First-principles data

Compound  Space group  Case  Theory  Remark  Density of states within about 0.4 eV of the Fermi level [states/eV per atom]
ordered Ta0.6Nb0.4C  C2/m  neutral C vacancy (V_C) (site 2 of 3), 30-atom supercell  DFT (PBEsol)  -  0.350
Ba2NbSnO6  P4/mmm  neutral O vacancy (V_O) (next to 1 Nb and 1 Sn), 30-atom supercell  DFT (PBEsol)  doubtful  0.232
AgAl  P3m1  neutral H in an interstitial position (H_i), 32-atom supercell  revTPSS  -  0.329
ScGaSb2  R-3m  Zn at the Ga position (Zn_Ga), 25% Zn doping  revPBE  -  0.642
Hf2Ti3N5  C2/m  O substituting for N (site 1 of 3), 1 in 15  DFT (PBEsol)  -  0.389
Si3C  Imm2  P at the Si position (P_Si) (site 3 of 3), 1/24 substitution  GFN1-xTB (tight binding)  -  0.179
Ba2LaCu3O6  P4/mmm  Rb substituting for Ba, 1 in 4  vdW-DF2  doubtful  0.409
ZrTiGe2Si2  P2  Hf at the Ti position (Hf_Ti) (10-fold site), 16.7% Hf doping  DFT (PBEsol)  -  0.367